When a (100) slab of CdZn₂S₂Se [I-4m2] (thickness t = 9.9 Å) is calculated with MS2, the CBM depth below vacuum is 3.9 eV.